[r2SCAN+rVV10] NH2 adsorbed on β-Si3N4(0001) with 6.0 NH2 and 6.0 NH per nm², 0.67 intact molecules per nm²: deformation energy of the surface = 0.15 eV, deformation energy of the adsorbate = 0.00 eV, interaction energy of the deformed adsorbate and surface = -0.47 eV, nonlocal dispersion term of the adsorption energy = -0.11 eV, zero-point energy change on adsorption = 0.09 eV, highest harmonic wavenumber of the adsorbate = 3447 cm-1
[r2SCAN+rVV10] SiH3(NMe2) adsorbed on chlorinated monoclinic HfO2(-111), with 2.3 terminal Cl and 6.9 bridging Cl per nm², 0.76 intact molecules per nm²: deformation energy of the surface = 0.00 eV, deformation energy of the adsorbate = 0.01 eV, interaction energy of the deformed adsorbate and surface = -0.44 eV, nonlocal dispersion term of the adsorption energy = -0.30 eV